We ran B2GP-PLYP-D3(BJ)//ωB97X-D3(BJ) on gaseous CrF5 (name: chromium pentafluoride) (remark: not checked against measurements) and found that its vertical ionization energy is 11.44 eV, its vertical electron affinity is 4.65 eV, its adiabatic electron affinity is 5.16 eV and its anion vertical detachment energy is 5.49 eV. We ran DFT (PBEsol) on rutile-structured TiO₂ with Sc-for-Ti and F-for-O substitutions (1 and 1, respectively, per 16-f.u. supercell) (lowest arrangement found, stress-free, space group Cm, the ideal rutile cell's axes a ≤ b, single domain at 0 K and fixed strain) (remark: the same calculation in r2SCAN+rVV10 missed its lab check; a very soft mode makes the permittivity uncertain along one axis; functionals disagree on how polar it is; the cell is polar, so this may be a frozen ferroelectric's response; undoped rutile TiO2 comes out much too soft) and found that its mean static permittivity is 630, its static permittivity along a is 610, its static permittivity along b is 610 and its static permittivity along c is 690. When rutile-structured TiO₂ with Al-for-Ti and F-for-O substitutions (1 and 1, respectively, per 8-f.u. supercell) (lowest arrangement found, (101) film clamped to the lattice of SnO2, space group P1, the ideal rutile cell's axes) is calculated with DFT (PBEsol) (remark: not checked against measurements; for one orientation of the dopants; undoped rutile TiO2 comes out much too soft; includes local shifts around the defects), the mean polar displacement of Ti along a is 0.115 Å, the mean polar displacement of Ti along b is 0.005 Å and the mean polar displacement of Ti along c is 0.100 Å. When C36 Zn₂Nb (r2SCAN structure) is calculated with LAK, the ballistic conductance per area (across the (0001) plane) is 0.268 ×10¹⁵ S/m², the ballistic conductance per area (across the (10-10) plane) is 0.245 ×10¹⁵ S/m², the ballistic conductance per area (across the (11-20) plane) is 0.249 ×10¹⁵ S/m² and the ballistic conductance per area (across the (10-11) plane) is 0.246 ×10¹⁵ S/m². When the aqueous-phase reaction HF + Si(NH₂)₃(N(CH₃)(SiH₃)) → SiH₃(NHCH₃) + SiF(NH₂)₃ (undissociated molecules at 1 mol/L in pure water, no explicit solvent) is calculated with r2SCAN-D4/SMD//B3LYP-D4 (remark: checked against only a few measurements; the continuum hydrates HF too weakly), the Gibbs energy of reaction at 25 °C is -99.5 kJ/mol. When the reaction Si-O + H2 → Si-H + H-O of one molecule with one Si-O bond in amorphous SiO₂ (OH/Si = 1/6, modeled as Si₃₆O₇₅H₆) (at one 1.62 Å bond picked as typical, with the attacked Si bonded to 4 O, and the leaving O to 2 Si at an angle of 131° to the bond) is calculated with r2SCAN+rVV10 (remark: the glass is a bond-switching model), the zero-point correction to the energy of the molecule beside the bond before it reacts (relative to the free gas and the empty glass) is 0.15 eV, the zero-point correction to the transition-state energy (relative to the free gas and the empty glass) is 0.14 eV and the zero-point correction to the reaction energy (from the free gas and the empty glass) is 0.26 eV. When adsorbed BH₃ on Mo(110) is calculated with r2SCAN+rVV10//rev-vdW-DF2 (remark: the same calculation in rev-vdW-DF2 missed its lab check on binding energies), the harmonic free energy of adsorption at 10 Pa (200 °C) is -1.98 eV, the harmonic free energy of adsorption at 10 Pa (300 °C) is -1.73 eV and the harmonic free energy of adsorption at 10 Pa (400 °C) is -1.48 eV. When H₂O* + O* → 2 OH* on the Rh(211) surface is calculated with harmonic transition-state theory on optB88-vdW//rev-vdW-DF2 (remark: the same calculation in rev-vdW-DF2 missed its lab check on barriers; the barrier may be too low, as DFT didn't follow the whole path; a lower minimum lies just before the saddle), the log10 of the forward rate constant in s⁻¹ (200 °C, per site at unit coverages) is 11.6, the log10 of the forward rate constant in s⁻¹ (300 °C, per site at unit coverages) is 11.5 and the log10 of the forward rate constant in s⁻¹ (400 °C, per site at unit coverages) is 11.4. When a P dopant on an O site in baddeleyite-type hafnium oxide (on the O site with 4 Hf neighbours at a mean 2.20 Å, net spin 1 μB at charge +4 and 0 μB at charge +3) is calculated with HISS (remark: it has rearranged away from the named sites; one charge is never the lowest (negative U); an unsure charge correction; the host also self-traps holes; such barriers missed their lab check, and real ones can be far lower), the classical capture barrier from the configuration-coordinate curves (hole capture at charge +3) is 0.38 eV and the Marcus capture barrier (hole capture at charge +3) is 0.35 eV. We ran HISS on an O vacancy near the interfaces of HfO₂ over SiO₂ on Si(001) (1.6 Å into the amorphous HfO2 from interface 2, the first interface of SiO2 with HfO2, at a site bonded to 3 Hf, Fermi level at the VBM of Si, against O2 molecules) (remark: one site in one model; not checked against measurements) and found that its formation energy (charge +1) is 4.22 eV and its formation energy (charge -1) is 8.10 eV. We ran harmonic transition-state theory on r2SCAN+rVV10//rev-vdW-DF2 on the elementary step Mo(NH₂)Cl₂* → Mo(NH₂)Cl* + Cl* on β-Mo₂N(001) (Mo/N termination) (remark: the same calculation in rev-vdW-DF2 missed its lab check on barriers; the program warned about an electronic state) and found that its log10 of the backward rate constant in s⁻¹ (300 °C, per site at unit coverages) is 10.4. When O vacancy in the vicinity of the a-InGaZnO₄/a-HfO₂ interface (1.0 Å into the amorphous InGaZnO4 from interface 1) is calculated with DFT (r2SCAN) (remark: one site in one model; shallow levels aren't counted; includes a wider rearrangement of the stack; a lower structure may be missing), the stable charge across the gap of amorphous InGaZnO4 is 2 e. When the step along [011] on the Al-ended (100) surface of NiAl in Pm-3m (unreconstructed, one layer high, from the vicinal (3 -1 1) surface with terraces 6.1 Å wide, second lowest-energy edge termination in PBEsol at midway chemical potentials, whose least coordinated atom is Al with 6 neighbours, stoichiometric) is calculated with DFT (PBEsol) (remark: the same calculation in r2SCAN+rVV10 missed its lab check), the step formation energy per period is 467 meV and the step formation energy per length is 115.3 meV/Å. When an Ag dopant on a Cu site in cuprite cuprous oxide is calculated with hybrid DFT (HSE06), the distance from the Ag atom to its nearest neighbour, O (charge 0) is 2.10 Å and the displacement of the Ag atom from the lattice site (charge 0) is 0.00 Å. When a Cl atom (bonded to Zr, and to Mg of the surface; one of 4 alike) of intact adsorbed ZrCl4 on bare MgO (100) substrate (coverage 0.71 per nm²) is calculated with r2SCAN ΔSCF on r2SCAN+rVV10 geometries (remark: its lab check passed, but had no case like this; a bond of the surface opens), the core-level Cl 2p3/2 binding energy (from the vacuum level of the adsorbate-free surface, calibrated to one measured line) is 203.44 eV. We ran HSE06 + Boltzmann transport with a constant mean free path on Pt₃Y₅ in P6₃/mcm (r2SCAN structure) (remark: the same calculation in r2SCAN missed its lab check; the mean Hall coefficient's sign depends on the scattering that is assumed; so anisotropic that a polycrystal's value can lie far from the mean) and found that its apparent carrier density from the size of the mean Hall coefficient at 295 K is 3.74 ×10²² cm⁻³ and its Hall mobility at 295 K per nm of mean free path is 0.834 cm²/(V s). We ran DFT (PBEsol) on a nitrogen adatom on platinum (111) (remark: the same calculation in r2SCAN+rVV10 missed its lab check on barriers) and found that its hopping diffusion barrier in the easiest direction is 0.855 eV. When the reaction C2F3O2* + H2O → CF3COOH + OH* at a full inhibitor layer of CF3COOH (bound by CF3COOH + NH2* → C2O2F3* + NH3; 3.4 per nm²) on NH₂/NH-terminated amorphous Si₃N₄ (4.3 NH₂/nm², 4.3 NH/nm²) (1.16 nm² cell) is calculated with ωB97M-V//r2SCAN+rVV10 (remark: r2SCAN+rVV10 missed its lab check on layers' densities and losses; a higher saddle may lie on the way; its edge-sharing tetrahedra may be unusually reactive; one patch of a glass that a learned potential made; the slab has a lower form), the activation barrier (from the adsorbed state) is 0.84 eV and the transition-state energy (relative to the separated reactants) is 0.25 eV. We ran optB88-vdW//rev-vdW-DF2 on C6H6 adsorbed on Al-terminated γ-TiAl(110) (remark: the same calculation in rev-vdW-DF2 missed its lab check) and found that its adsorption energy (negative if bound) is -0.56 eV and its formation energy (against CH4(g) and H2(g)) is 5.72 eV. When a Ga atom (bonded to 4 O at 1.85 to 1.88 Å) in In-Ga-Zn oxide (amorphous, 5:1:6 metal atomic ratio) (defect-free, quenched sample 3) is calculated with LAK on r2SCAN geometries (remark: such values missed their lab check; a learned potential made the glass), the quadrupole coupling C_Q of ⁷¹Ga is -11.0 MHz. When gaseous TeO2Cl2 (name: dichlorodioxotellurium) is calculated with ωB97M-V without VV10//ωB97X-D3(BJ) (remark: not checked against measurements), the mean static electronic polarizability is 11.0 Å³. We ran ωB97M-V//ωB97X-D3(BJ) on the gas-phase dissociation GaMe(iBu)⁺ → Ga(iBu) + CH3⁺ (remark: not checked against measurements) and found that its dissociation energy at 0 K is 5.57 eV. When a C atom (in C12H31MoN4; bonded to 3 H and C; one of 6 alike) of reacted Mo(NtBu)2(NMe2)2 (turned into C12H31MoN4 (with H from the slab, on O)) on a-SiO₂ (4.1 OH/nm²) (coverage 0.34 per nm²) is calculated with HSE06 ΔSCF on r2SCAN+rVV10 geometries (remark: its lab check passed, but had no case like this; one small patch, and a learned potential made the glass; the surface is metastable, as it has a lower form; other products may be lower), the core-level C 1s binding energy (from the vacuum level of the adsorbate-free surface, calibrated to one measured line) is 289.88 eV. We ran r2SCAN + spin-orbit coupling + Boltzmann transport with a constant mean free path on CdRuY₄ in F4̄3m (r2SCAN structure) (remark: not checked against measurements) and found that its transverse orbital magnetoresistance Δρ/ρ (averaged over three axes, with field times mean free path at 100 T nm) is 7.3 %, its transverse orbital magnetoresistance Δρ/ρ (averaged over three axes, with field times mean free path at 1000 T nm) is 170 %, its longitudinal orbital magnetoresistance Δρ/ρ (averaged over three axes, with field times mean free path at 100 T nm) is 3.4 % and its longitudinal orbital magnetoresistance Δρ/ρ (averaged over three axes, with field times mean free path at 1000 T nm) is 31 %.